Computed values

Compound  Space group  Case  Theory  Remark  NQCC of ¹¹⁵In [MHz]  Atomic spin population (Voronoi partitioning) [electrons]
bixbyite In2O3  Ia-3, cubic  Mg atom occupying an In lattice site, charge 0, spin 1/2, on the In site with 6 O at a mean 2.19 Å, about C2 symmetry, nucleus: In with 6 O at 2.12 to 2.24 Å, 4.99 Å from the atom with the most spin, mean of 2 alike  DD-PBE0 on HSE06 geometries  a lower, rearranged state exists  -125  0.000